Computed values

* diffusion of Th along the Σ9 (114)[1-10] symmetric tilt grain boundary of fcc Ir: PBEsol (remark: the same calculation in r2SCAN missed its lab check) Th_Ir–V_Ir pair migration barrier along [1-10] 2.07 eV, Th_Ir–V_Ir pair migration barrier along [22-1] 4.84 eV